First-principles data

With r²SCAN ΔSCF, we obtain for an O atom (neighbours Zn at 1.88 Å (which has 4 O), Zn at 1.88 Å (3 O), In at 2.05 Å (5 O); 2.49 Å from the defect) at an O vacancy holding one H (charge +1; as H on metal; the missing O was bonded to 1 In, 1 Ga and 1 Zn; nearest metals Ga at 1.7 Å, Zn at 2.1 Å, In at 2.3 Å, Zn at 2.8 Å and Zn at 3.0 Å) in amorphous InGaZnO4 (a-InGaZnO4) (remark: not checked against measurements; a learned potential made the glass; without the cell's charged background, about 0.2 eV higher per unit of positive charge) an oxygen 1s core-level binding energy minus its mean value in the film without defects of -0.21 eV.